Simulation summary

| compound | case | theory | remark | reaction enthalpy at 298 K [eV] |
|---|---|---|---|---|
| reaction Ru(tmm)(CO)3(g) + 11 H2O(g) → Ru(s) + 7 CO2(g) + 14 H2(g) | tmm: trimethylenemethane | ωB97M-V with measured sublimation enthalpies | this method missed its lab check | 2.86 |
| reaction Ni(dmap)2(g) + Si2H6(g) → NiSi2(s) + CH3N(CH3)CH2C(CH3)O(g) + CH3CHCH2(g) + CH3NCH2(g) + 3 H2(g) + H2O(g) | dmap: 1-dimethylamino-2-propoxide | ωB97M-V with measured sublimation enthalpies and rev-vdW-DF2's formation energy of the solid | this method missed its lab check | -0.42 |
| the reaction Rh(C2H4)2(acac)(g) + 43/2 O3(g) → Rh(s) + 7 CO2(g) + 2 CO(g) + 43/2 O2(g) + 15/2 H2O(g) | acac: acetylacetonate | ωB97M-V with measured sublimation enthalpies | this method missed its lab check | -86.94 |
| reaction 5/2 AlH3(N(CH3)3)(g) + 1/3 [MoF5]3(g) → Mo(s) + 5/2 AlHF2(g) + 5/2 N(CH3)3(g) + 5/2 H2(g) | - | ωB97M-V with measured sublimation enthalpies | this method missed its lab check | -5.16 |
| the reaction IrCl(CO)3(g) + 1/2 SiH4(g) → Ir(s) + 1/2 SiCl2(g) + 3 CO(g) + H2(g) | - | ωB97M-V with measured sublimation enthalpies | this method missed its lab check | 0.97 |